B1 lanthanum antimonide, +0.5% (001) biaxial strain; PBE (remark: without LO-TO splitting); ω_max(Γ) 119 cm^-1
Ga5AlN6 (R3), +0.8% [0001] uniaxial strain; PBE; length of lattice vector a 5.539 Å; unit-cell parameter c 15.76 Å; density ρ 5.469 g/cm3; average nearest-neighbor distance 1.943 Å; minimum distance from Al to its nearest neighbors 1.908 Å; first-shell Al bond distance (max.) 1.926 Å
Li4AgF5 (R-3m), +2% (0001) biaxial strain; PET-MAD-S 1.6 (machine-learned potential); cell volume per atom 9.5 Å^3/atom
InHF2 (P4/mmm); PBEsol+D3(BJ); calculated minimum direct band gap 2.223 eV
TaVO5 (Pmc21), lattice fixed to that of TaNbO5; PBEsol (remark: doubtful); directionally averaged hole effective mass (harmonic mean) 4.736 m₀
InBr3 (indium(III) bromide), free-standing 2D crystal; rSCAN; ionisation energy 7.73 eV
Pb2ZrTiO6 (PZT 50/50) (P4mm), (001)-plane biaxial strain: -3%, cell clamped out of plane; SevenNet-l3i5+D3(BJ) (machine-learned potential); energy relative to the unstrained structure 25.92 meV atom⁻¹; mean biaxial stress (tension positive) -10.73 GPa
Co2RuNi (P-6m2); MACE-MPA-0 (machine-learned potential) (remark: not the ground state; without LO-TO splitting); ω_max(Γ) 235 cm^-1